Simulation summary

transition-state theory with Eckart tunneling on PW6B95-D3(BJ)//ωB97X-D3(BJ) predicts that the gas-phase addition OsO4 + HF → OsO3(OH)F (remark: not checked against measurements; may be far slower at low pressure) has a decadic logarithm of the reaction rate constant in cm³ per molecule per second at 100 °C in the high-pressure limit of -25.0, a decadic logarithm of the reaction rate constant in cm³ per molecule per second at 200 °C in the high-pressure limit of -22.4, a decadic logarithm of the reaction rate constant in cm³ per molecule per second at 300 °C in the high-pressure limit of -20.6 and a decadic logarithm of the reaction rate constant in cm³ per molecule per second at 400 °C in the high-pressure limit of -19.4.